Within r²SCAN+rVV10, rhombohedral Sc3CF3 in R-3 is found to have an E_f of -2.73 eV/atom.

orthorhombic potassium plutonium iodide KPuI4 in Cmc2_1 was studied in r²SCAN+U, where its E_f equals -1.51 eV/atom.

hexagonal Ta-Ni-Zn compound Ta2Ni3Zn in P6_3/mmc was studied in r2SCAN meta-GGA, where its E_f equals -0.21 eV/atom.

Within r2SCAN meta-GGA, orthorhombic Y-Ir-In compound Y6Ir2In in Immm is found to have an E_f of -0.68 eV/atom.

monoclinic La-Y-Au compound LaYAu4 in C2/m was studied in r2SCAN meta-GGA, where its E_f equals -0.86 eV/atom.

Within r2SCAN meta-GGA, Tm3O4Cl in Cmcm is found to have an E_f of -3.81 eV/atom.

Within r2SCAN meta-GGA, tetragonal Sc-Ru-Al compound ScRuAl5 in P4/mmm is found to have an E_f of -0.56 eV/atom.

tetragonal zirconium cobalt silicide Zr4Co4Si7 in I4/mmm was studied in r2SCAN meta-GGA, where its E_f equals -0.77 eV/atom.